Calculated properties

CuNbO3 [P21/c]; MACE-MPA-0+D3(BJ) (machine-learned potential) (remark: without LO-TO splitting); highest zone-center phonon frequency: 769 cm-1
Au2MgMn [Fm-3m, no. 225]; SevenNet-l3i5 (machine-learned potential); volume: 17.1 Å³/atom
Ba4Br2C2ClIN4 [P1, no. 1]; hybrid DFT (HSE06); calculated band gap: 4.88 eV
AuRh7 [Fm-3m, no. 225]; DFT-PBEsol; bulk modulus: 276 GPa